DFT results

| Compound | System | Functional | Remark | Fermi level above the amorphous ZrO2 VBM at which charge states +6 and +5 have equal formation energy [eV] |
|---|---|---|---|---|
| an O vacancy with added S near the interface of amorphous ZrO2 on amorphous Al2O3 | 0.1 Å into the amorphous Al2O3 from interface 1 | HSE06 | one site in one model; a metastable level; the passivant doesn't stay bonded at the defect; the defect moves or rebonds away from this site; includes a wider rearrangement of the stack; an unsure charge correction; this method missed its lab check | 3.11 |